{"compound": "HfSiO4", "space_group": "I41/amd", "system": "N on O's site, net spin 1 μB at charge +2 and 0 μB at charge +1, in a metastable form at charge +2", "method": "HSE06 hybrid DFT", "remark": "one charge is never the lowest (negative U); the same atoms are lower as another defect; the spin is unsure; such barriers missed their lab check, and real ones can be far lower", "classical thermal barrier for hole capture from the 1D configuration-coordinate model, starting charge state +1 [eV]": 0.03, "Marcus hole-capture barrier, q = +1 [eV]": 0.03}
{"compound": "beta-Ga2O3", "space_group": "C2/m", "system": "Mg on Ga's site next to S on O's site, charge 0, spin 1/2, on the O site with 3 Ga at a mean 1.91 Å and the Ga site with 6 O at a mean 2.00 Å, about C1 symmetry, nucleus: Ga with 6 O at 1.92 to 2.07 Å, 3.19 Å from the atom with the most spin", "method": "HSE06 hybrid DFT", "remark": "this charge is never the stable one; the isotropic part lacks core polarization", "A_iso(⁶⁹Ga) [MHz]": -22.1, "⁶⁹Ga anisotropic hyperfine parameter b (A∥ = a + 2b) [MHz]": -0.40}
{"compound": "Q³ α-cristobalite SiO2(101) surface (4.9 SiOH nm⁻²)", "system": "band of the O-H stretch of weakly hydrogen-bonded OH bonded to Si (2 modes per cell) at the reacting site before the step O-HfCl3* + MeNH2 → O-HfCl2(NHMe)* + HCl (earlier: HfCl4 binds at O-H and loses Cl as HCl), cell area 1.6 nm²", "method": "rev-vdW-DF2", "remark": "such values missed their lab check in r2SCAN+rVV10", "mean harmonic wavenumber weighted by IR intensity [cm⁻¹]": 3644}
{"compound": "reaction Zr(cyclo[C(CH2)CHCHCHCH])(MeCp)* → Zr(MeCp)* + cyclo[C(CH2)CHCHCHCH]* on Si-terminated ZrSi2(021) (axes c < a < b)", "method": "rev-vdW-DF2", "remark": "this method missed its lab check; a lower path, on which other bonds change too, may exist; only an estimate, as no saddle converged", "activation energy from the adsorbed reactant [eV]": 1.57}
{"compound": "interstitial H in amorphous In-Hf-Zn oxide (In:Hf:Zn = 3:1:2)", "method": "HISS", "remark": "a learned potential made the glass; the activation energy is too high, to judge by measurements on In-Ga-Zn oxides", "SD across samples of the long-range migration barrier (from the deepest site), charge +1 [eV]": 0.21}
{"compound": "one Ta atom on free-standing pristine monolayer 1H-MoS2, at 4% biaxial tension", "method": "rev-vdW-DF2 on r²SCAN+rVV10 geometries", "remark": "not checked against measurements; the highest hop lies on one face, not in the crossing; assumes that the spin changes freely", "activation energy for penetration of the sheet from its lowest-energy site [eV]": 2.87}
{"compound": "surface step Hf(CH3)* + H* → Hf* + CH4* on Si-terminated HfSi(210) (axes b < c < a)", "method": "harmonic transition-state theory on optB88-vdW//rev-vdW-DF2", "remark": "the same calculation in rev-vdW-DF2 missed its lab check on barriers; the saddle is only one stage's, and another may be higher; DFT didn't follow the whole path", "log10 of the reverse rate coefficient in s⁻¹ per surface site at 300 °C, for unit coverages of the reacting species": 10.2}
{"compound": "a-Ga-Zn-O (cation ratio Ga:Zn = 5:1)", "system": "O atom (bonded to 1 Ga and 2 Zn; 2.79 Å from the defect) at an O vacancy holding one H (charge -1; as H on metal; the missing O was bonded to 3 Ga; nearest metals Ga at 1.6 Å, Ga at 2.1 Å, Ga at 2.2 Å, Zn at 3.2 Å and Ga at 3.6 Å)", "method": "r2SCAN meta-GGA", "remark": "such values missed their lab check; a learned potential made the glass; metals trap two of the electrons", "¹⁷O C_Q [MHz]": 4.91, "EFG tensor asymmetry": 0.56}
{"compound": "aluminum nitride (AlN)", "system": "vacancy-Sc pair (VN–ScAl), charge -1, spin 1, about Cs symmetry, nucleus: Al with 3 N at 1.91 to 1.93 Å, 2.82 Å from the atom with the most spin", "method": "DD-PBE0 on HSE06 geometries", "²⁷Al C_Q [MHz]": 3.81, "Voronoi atomic spin population ρ [electrons]": 0.246}
{"compound": "interstitial O near the a-Al2O3/a-InGa3Zn2O8 interface", "system": "0.8 Å deep in a-InGa3Zn2O8 from interface 1, 1 O + 1 Zn bonded in charge state +1, 1 Al + 1 Ga + 1 Zn bonded in charge state -2", "method": "HISS", "remark": "one site in one model; a metastable level in HSE06; includes a wider rearrangement of the stack; the defect moves or rebonds away from this site; not converged with the cell's size; its depth differs with its charge; the same calculation in HSE06 missed its lab check", "(-1/-2) charge transition level above the a-InGa3Zn2O8 VBM [eV]": 2.08}
{"compound": "Mo(C6H6)2 on Si-terminated tetragonal MoSi2(112) at an initial Si adatom coverage of 15.7 × 10¹⁴ cm⁻²", "system": "surface cell area 1.65 nm²", "method": "RPBE//rev-vdW-DF2", "remark": "the same calculation in rev-vdW-DF2 missed its lab check on clean surfaces; the search may have missed a lower arrangement of the layer; the layer is metastable", "adsorption energy, with more negative values meaning stronger binding [eV]": -0.07}
{"compound": "gas-phase dissociative ionization e⁻ + TeMe(NEt2) → TeMe + NEt2⁺ (rearranged) + 2 e⁻", "method": "ωB97M-V//ωB97X-D3(BJ)", "remark": "not checked against measurements", "thermochemical onset at 0 K [eV]": 6.72}
{"compound": "zinc(II) oxide (ZnO)", "system": "Na-Na pair (NaZn–NaZn), charge -1, spin 1/2, about Cs symmetry, nucleus: Zn with 4 O at 1.93 to 2.00 Å, 4.59 Å from the atom with the most spin, mean of 2 alike", "method": "PBEsol on HSE06 geometries", "remark": "another electronic state than HSE06's", "eQV_zz/h (⁶⁷Zn) [MHz]": -8.13, "Voronoi atomic spin population ρ [electrons]": 0.005}
{"compound": "fluorinated monoclinic HfO2(-111), with 18.3 F per nm²", "system": "surface Hf atom (bonded to 4 F and 4 O; 2.2 Å below the adsorbate-free surface's top heavy atom) beside intact adsorbed CF3COOH, coverage 0.76 per nm²", "method": "r²SCAN on r²SCAN+rVV10 geometries", "remark": "the surface is metastable, as it has a lower form; a bond of the surface opens", "Hf Bader charge (ground state) [e]": 2.73, "final-state partial charge on Hf from Bader analysis, including the charge of the core hole [e]": 2.93}
{"compound": "pristine NiSi(010) in the Pnma setting with b as the smallest lattice parameter", "system": "surface Ni atom (bonded to H and 5 Si, and to Si of the adsorbate; 0.2 Å above the adsorbate-free surface's top heavy atom) beside intact adsorbed SiH3(NMe2), θ = 0.89 nm⁻²", "method": "r²SCAN ΔSCF on r²SCAN+rVV10 geometries", "remark": "its lab check passed, but had no case like this; the thin slab distorts; the surface is metastable, as it has a lower form", "XPS chemical shift of Ni 2p3/2 from the substrate component [eV]": -0.46, "initial-state contribution to the Ni 2p3/2 core-level shift relative to the substrate peak [eV]": -0.26, "final-state contribution to the Ni 2p3/2 core-level shift relative to the substrate peak [eV]": -0.20}
{"compound": "indium(III) arsenide (InAs)", "system": "Cd at the In position (CdIn), defect charge of -1", "method": "r2SCAN meta-GGA", "Cd off-site displacement Δr [Å]": 0.00}
{"compound": "short-circuited Pt/o-Hf0.5Zr0.5O2/Pt heterostructure (polar Pca2_1 phase, all layers (111)-oriented)", "system": "6 cation planes thick, ordered alloy, fcc Pt strained to fit the film, abrupt single-domain model, polarization counted from cubic fluorite, polarized from bottom to top, with one O vacancy just under cation plane 6 from the bottom (by its place in the cubic fluorite), on a site that is threefold in the bulk, one per 45 Å², neutral cell", "method": "LDA on r²SCAN+rVV10 geometries", "remark": "not checked against measurements; an electrode reconstructed; the vacancy moved to another sort of site, and these values are for that one", "VFE (uncorrected, relative to O2 at 0 K) [eV]": 3.02}
{"compound": "the reaction SiHCl3* → SiCl3* + H* on Si-terminated PtSi(011) (axes b < a < c) precovered with 5.1 F per nm²", "system": "1.58 nm² cell", "method": "r²SCAN+rVV10//rev-vdW-DF2", "remark": "the same calculation in rev-vdW-DF2 missed its lab check on clean surfaces' barriers", "activation energy from the adsorbed reactant [eV]": 0.80, "saddle-point energy with respect to the gaseous reactant [eV]": 0.37}
{"compound": "single W adatom on Ru(0001) with 0.25 ML Pb substituted into the top layer", "method": "r²SCAN+rVV10", "remark": "not checked against measurements; the adatom is metastable, as it's lower once it enters or rearranges the surface; it may sink or react before it hops; the program warned about an electronic state; the slab's magnetism may be an artefact; the added element's arrangement is assumed", "E_exch, barrier for swapping with a top-layer atom [eV]": 1.655}
{"compound": "initially bare α-Al2O3(0001), then modified (O replaced by 2 F: 0.7 per nm²)", "system": "recoil ejection of F from the surface, kick along the outward normal to the F atom, which has 3 F-Al bonds to the surface and lies 2.33 Å below the highest atom, 1.37 nm² cell at 0 K", "method": "r²SCAN molecular dynamics", "remark": "not checked against measurements", "critical recoil energy [eV]": 14.7, "recoil threshold in units of the frozen-atom removal energy": 1.86}
{"compound": "bare Al(111)", "system": "ordered monolayer of the thiol C6H5F9S (R-SH → RS* + ½ H2, R = 1H,1H,2H,2H-perfluorohexyl), 2.9 molecules per nm², 1 per cell", "method": "r²SCAN+rVV10 on rev-vdW-DF2 geometries", "remark": "not checked against measurements; a thicker slab binds a little more weakly", "reaction energy per molecule relative to the uncoated surface and gas-phase molecules (negative = favorable) [eV]": -1.59}
{"compound": "amorphous In-Ga-Zn-O (In:Ga:Zn = 3:1:2)", "system": "O atom (of a hydroxyl; neighbours Zn at 2.01 Å (which has 4 O), Ga at 2.04 Å (5 O), Zn at 2.23 Å (5 O); H at 0.987 Å; 0.99 Å from the defect) at interstitial H (charge +1; as a hydroxyl; nearest metals In at 2.5 Å, Zn at 2.5 Å, Zn at 2.5 Å, Ga at 2.7 Å and Ga at 3.0 Å), spectral broadening 1 eV, measured ZnO peak used as the energy calibration standard", "method": "r²SCAN with half a core hole", "remark": "not checked against measurements; a learned potential made the glass", "O K-edge absorption intensity at the top of peak 1 of 3 (as a cross section) [Mb]": 1.02, "peak absorption cross section at the oxygen K edge (2nd peak out of 3) [Mb]": 1.06, "σ_peak (O K-edge XAS, peak 3 of 3) [Mb]": 1.27}
{"compound": "HfO2:Ti (Pca2₁, Ti on 12.5% of cation sites)", "system": "(111) thin film, in-plane biaxial strain 0%, one Hf28Ti4O64 quasirandom supercell, homogeneous ferroelectric switching with the path passing through the tetragonal polymorph", "method": "DFT (PBEsol)", "remark": "the same calculation in r2SCAN+rVV10 missed its lab check; the tetragonal structure is distorted; real films switch at far lower fields", "intrinsic E_c from the steepest slope of the path (forward) [MV/cm]": 11.0, "ideal coercive field from the steepest point of the switching energy profile, backward [MV/cm]": 15.0}
{"compound": "ferroelectric Pca2_1 Hf0.5Zr0.5O2(001) film sandwiched between Mo(110) electrodes under short-circuit conditions", "system": "8 cation planes thick, ordered alloy, bcc Mo strained to fit the film, abrupt single-domain model, polarization counted from cubic fluorite, with 1/2 O removed for each outermost cation at its top interface, polarized away from the top interface", "method": "TASK on r²SCAN+rVV10 geometries", "remark": "not checked against measurements", "out-of-plane electric field in the film (negative when opposite to the polarization) [MV/cm]": 0.8}
{"compound": "cubic La2O3", "space_group": "Ia-3", "system": "interstitial F", "method": "DD-RSH-CAM", "remark": "the guest may have taken a host atom's site", "r_min(F–La), charge state q = +1 [Å]": 2.50}
{"compound": "Si(100)(2×1) with 0.5 ML OH and 0.5 ML H paired on each dimer, with OH confined to one side of the row", "system": "Cl atom (bonded to Nb; Cl-Nb 2.27 Å) of intact adsorbed NbCl5, θ = 0.85 nm⁻²", "method": "r²SCAN ΔSCF on r²SCAN+rVV10 geometries", "remark": "not checked against measurements; the surface is metastable, as it has a lower form", "ΔE_IS(Cl 2p3/2) relative to Cl bonded to Nb in gaseous NbCl5, averaged over 5 such Cl atoms [eV]": -0.57}
{"compound": "MoH2(O)Cl2 + H2 → MoH3(O)Cl + HCl (gas-phase protonolysis)", "method": "ωB97M-V//ωB97X-D3(BJ) (ωB97X-V for some structures)", "remark": "this method missed its lab check on activation energies", "activation enthalpy at 298 K relative to the separated reactants on the singlet surface [kJ mol⁻¹]": 132.9}
{"compound": "m-zirconium dioxide", "system": "Co at the Zr position (CoZr), charge -1, spin 2, about C1 symmetry, nucleus: Co with 5 O at 1.89 to 2.30 Å, part of the defect and with the most spin", "method": "r²SCAN on HSE06 geometries", "remark": "not checked against measurements", "⁵⁹Co nuclear quadrupole coupling constant [MHz]": 156}
{"compound": "one HF molecule on free-standing monolayer h-BN with a four-atom pore (one N and its three nearest neighbours) whose 6 edge atoms are each terminated by one H", "system": "physically adsorbed", "method": "r²SCAN+rVV10", "calculated band gap at Γ for a periodic sheet of 74 atoms [eV]": 5.11}
{"compound": "a-In-Ga-O (cation ratio In:Ga = 2:1)", "system": "O atom (neighbours Ga at 1.93 Å (which has 5 O), In at 2.16 Å (5 O), In at 2.20 Å (6 O), In at 2.25 Å (5 O); 2.39 Å from the defect) at an O vacancy holding one H (charge +1; as H on metal; the missing O was bonded to 2 In and 2 Ga; nearest metals Ga at 2.0 Å, In at 2.0 Å, In at 2.2 Å, Ga at 2.5 Å and Ga at 3.7 Å)", "method": "HSE06 on r²SCAN geometries", "remark": "such values missed their lab check; a learned potential made the glass", "¹⁷O C_Q [MHz]": 3.45, "EFG tensor asymmetry": 0.79}
{"compound": "gaseous BH2Ph", "system": "name: phenylborane", "method": "G0W0@ωB97X-D3(BJ)//ωB97X-D3(BJ)", "ionization energy of occupied level 1, counted from the highest, degenerate levels grouped [eV]": 9.5, "ionization energy of occupied level 2, counted from the highest, degenerate levels grouped [eV]": 11.6, "ionization energy of occupied level 3, counted from the highest, degenerate levels grouped [eV]": 12.0, "ionization energy of occupied level 4, counted from the highest, degenerate levels grouped [eV]": 12.6, "ionization energy of occupied level 5, counted from the highest, degenerate levels grouped [eV]": 12.8, "ionization energy of occupied level 6, counted from the highest, degenerate levels grouped [eV]": 13.7}
{"compound": "8-formula-unit CaTiO3 perovskite supercell with 1 La substituted for Ca and 1 Sc for Ti", "system": "P1, one SQS, σ_ij = 0", "method": "HSE06 on r²SCAN+rVV10 geometries", "remark": "not checked against measurements", "calculated energy gap [eV]": 3.88}